DFT results

Crystal & Space group & System & Functional & Result \\
\hline
GaSn$_2$Bi(110) & I$\bar{4}$2d, no. 122 & film 4.5 angstroms in thickness & WC & DOS within ~0.2 eV of E$_F$ 0.384 states/eV per atom \\
ScHfP2 & I41/amd & Mo substituting for Hf, 1 in 8 & r2SCAN+SOC & substitution energy 2.92 eV \\
Ba$_2$Ir$_3$O$_8$(110) & C2/m, no. 12 & film 5.6 angstroms in thickness & r2SCAN+D3(BJ)-ATM & computed energy gap 0.00 eV \\
ZrNb3O6 & R-3 & V substituting for Nb, 1 in 12 & HISS & computed widest DOS gap near the Fermi level E$_F$ 2.398 eV; computed E$_{LUMO}$ − E$_{HOMO}$ 2.398 eV \\